First-principles data

DD-PBE0 on HSE06 geometries run on GaP, Si–vacancy defect pair (Si_Ga–V_Ga), charge 0, spin 1, about Cs symmetry, nucleus: P with 3 Ga at 2.35 Å, with the most spin, mean of 2 alike (remark: the isotropic part lacks core polarization) finished: A_iso(³¹P) = 197 MHz, ³¹P anisotropic hyperfine coupling constant b (A∥ = a + 2b) = 91.8 MHz